Computed values

monoclinic HfO2 (space group P21/c), Ba on Hf's site next to W on Hf's site, charge +1, spin 1/2, about C1 symmetry, nucleus: Hf with 7 O at 1.97 to 2.62 Å, 2.25 Å from the atom with the most spin by r2SCAN on HSE06 geometries (remark: a lower, rearranged state exists) → ∫(ρ↑ − ρ↓) dV over the atom's Voronoi cell -0.013 electrons
3C-SiC (space group F-43m), Vac_C–P_Si pair, 3C polytype, charge +2, spin 1/2, about C3v symmetry, nucleus: P with 3 C at 1.82 Å, part of the defect and with the most spin by PBEsol on HSE06 geometries → ∫(ρ↑ − ρ↓) dV over the atom's Voronoi cell 0.300 electrons
diamond cubic Si (space group Fd-3m), Pt on Si's site next to Sb on Si's site, charge 0, spin 1/2, about Cs symmetry, nucleus: Si with 3 Si at 2.33 to 2.35 Å and 1 Sb at 2.53 Å, 4.07 Å from the atom with the most spin by r2SCAN on HSE06 geometries → ∫(ρ↑ − ρ↓) dV over the atom's Voronoi cell 0.035 electrons